Calculated properties

Formula & Symmetry & experiment & Functional & Bulk modulus [GPa] \\
\hline
zinc-blende InAs & F-43m & bulk modulus 57.9 GPa (zincblende) & r2SCAN+rVV10 & 60 \\
Ba$_{2}$TaS$_{4}$ & I4/mmm & - & r2SCAN+rVV10 & 71 \\
Ba3Bi2NbO9 & C2/m & - & r2SCAN+rVV10 & 115 \\
SrLaCuSi3 & Fmmm & - & r²SCAN & 79 \\
rock-salt SrO & Fm$\bar{3}$m & bulk modulus 91 GPa (halite, 298 K, isothermal) & r²SCAN & 94 \\
SrCaMgP2 & Cmc21 & - & r2SCAN+rVV10 & 50 \\
rock-salt SnSb & Fm$\bar{3}$m & - & r2SCAN+rVV10 & 61 \\
Cu$_{2}$CdSnSeS$_{3}$ & Cm & - & r2SCAN+rVV10 & 72 \\